DFT results

With r2SCAN with half a core hole, we obtain for a random O atom in amorphous InGaO_x (In/Ga = 1/2) (no defects) (remark: such values missed their lab check; a learned potential made the glass) a 1σ spread of the O K-edge absorption centroid over 64 sites of 0.37 eV, a center of gravity of the O K-edge absorption from 528 to 548 eV (mean of the 12 sites coordinated to 3 Ga, 1 eV broadening, energy scale calibrated to the measured ZnO peak) of 539.40 eV, a center of gravity of the O K-edge absorption between 528 and 548 eV, averaged over the 16 sites with 2 In and 1 Ga nearest neighbors (1 eV broadening, calibrated against the experimental ZnO peak) of 538.75 eV, a center of gravity of the O K-edge absorption between 528 and 548 eV, averaged over the 8 sites with 2 In and 2 Ga nearest neighbors (1 eV broadening, calibrated against the experimental ZnO peak) of 538.86 eV, a center of gravity of the O K-edge absorption between 528 and 548 eV, averaged over the 4 sites with 3 In and 1 Ga nearest neighbors (1 eV broadening, calibrated against the experimental ZnO peak) of 538.81 eV and a center of gravity of the O K-edge absorption between 528 and 548 eV, averaged over the 21 sites with 1 In and 2 Ga nearest neighbors (1 eV broadening, calibrated against the experimental ZnO peak) of 539.17 eV.